Cr at the Σ5 (001) twist grain boundary in bcc Mo, one solute atom per 0.99 nm²
functional: GGA-PBEsol
remark: the same calculation in r2SCAN missed its lab check
segregation energy at the most stable site, relative to a substitutional site in bulk Mo (negative = favorable segregation): -0.40 eV